| Crystal | Space group | Case | experiment | Method | Remark | Surface energy σ [J/m2] |
|---|---|---|---|---|---|---|
| Ba8BiRh7F40 | P-1 | (110) surface | - | r2SCAN | perhaps lowered by a distortion | 0.6 |
| HfMoO4(010) slab | P21/c, No. 14 | - | - | r2SCAN+rVV10 | - | 1.8 |
| Sc3MoN4(121) slab | P2/c, No. 13 | - | - | r2SCAN+rVV10 | - | 1.7 |
| Nb3Al3C(100) slab | Fd-3m, No. 227 | - | - | r2SCAN | - | 2.5 |
| Ca4SnN4(100) slab | P-1, No. 2 | - | - | r2SCAN | - | 1.1 |
| In6S7(001) slab | P21/m, No. 11 | - | - | r2SCAN+rVV10 | - | 0.4 |
| LaPd2Ga(201) slab | Pnma, No. 62 | - | - | r2SCAN | - | 1.1 |
| Nb3Ni3Ga2(010) slab | Cmcm, No. 63 | treated as non-magnetic | - | r2SCAN | - | 2.1 |
| Ca2GdO3(10-13) slab | P-3m1, No. 164 | - | - | r2SCAN | - | 0.9 |
| Sr3SbBO3 | P63/mmc | (0001) surface | - | r2SCAN | may be polar | 0.9 |
| Y3In2Ga3O12(211) slab | Ia-3d, No. 230 | - | - | r2SCAN | may be polar | 1.7 |
| AlTa2O6 | P42/mnm | (110) surface | - | r2SCAN | - | 0.9 |
| YAgSb2 | P4/nmm | (111) surface | - | r2SCAN | - | 0.8 |
| Nb6Si5(031) slab | Ibam, No. 72 | - | - | r2SCAN | - | 2.2 |
| Cd2SnAs4(101) slab | Pnma, No. 62 | - | - | r2SCAN | - | 0.5 |
| Ti8Al4CN3(01-11) slab | P-3m1, No. 164 | - | - | r2SCAN | - | 2.0 |
| Sm3GaC(211) slab | Pm-3m, No. 221 | - | - | r2SCAN | - | 1.2 |
| 8H-SiC(10-10) slab | - | - | SiC (phase not stated): mean surface energy = 2.8 J/m² (ceramic) | r2SCAN+rVV10 | - | 4.0 |
| V2C(01-12) slab | P-3m1, No. 164 | - | - | r2SCAN | - | 2.9 |
| Sc4C5(211) slab | Pbam, No. 55 | - | - | r2SCAN+rVV10 | - | 1.6 |
| Sb4Te5S(20-1) slab | Cm, No. 8 | - | - | r2SCAN+rVV10 | - | 0.3 |
| FePd4(001) slab | I4/m, No. 87 | - | - | r2SCAN | - | 1.8 |
| Ag2CdGeTe2Se2(100) slab | C2, No. 5 | - | - | r2SCAN+rVV10 | may be polar | 0.8 |
| HfMoGe(112) slab | Pnma, No. 62 | - | - | PBEsol | - | 2.3 |
| PrRh2Zn4(221) slab | P42/mnm, No. 136 | - | - | r2SCAN | - | 1.3 |
| Ba3La4O9(11-1) slab | Cc, No. 9 | - | - | r2SCAN | - | 0.8 |
| BaCuO2(111) slab | Cmcm, No. 63 | - | - | r2SCAN | - | 0.6 |
| olivine-type BeAl2O4(201) slab | - | - | - | r2SCAN+rVV10 | - | 2.3 |
| BaCoO2(111) slab | Cmcm, No. 63 | - | - | r2SCAN | - | 0.8 |
| Al2TeS2(110) slab | I41md, No. 109 | - | - | r2SCAN+rVV10 | - | 0.7 |
| InSnTe2(21-34) slab | R-3m, No. 166 | - | - | r2SCAN+rVV10 | - | 0.4 |
| Ge2N3H(010) slab | Cmc21, No. 36 | - | - | r2SCAN | - | 1.5 |